Calculated properties

crystal & space group & method & bulk modulus [GPa] \\
\hline
BiSbSSe2 & #12 & SevenNet-0+D3(BJ) (machine-learned potential) & 40 \\